Simulation summary

InGa2As2Sb (space group Imm2), (100) surface plane, 4.2 Å thick film; DFT (LDA) (remark: doubtful: it includes the strain energy of another functional's geometry); surface energy γ: 0.56 J/m^2
BaGeAs (space group P-6m2), (11-20) surface plane, 9.2 Å thick film; hybrid DFT (HSE06) (remark: doubtful: it includes the strain energy of another functional's geometry); surface energy γ: 0.29 J/m^2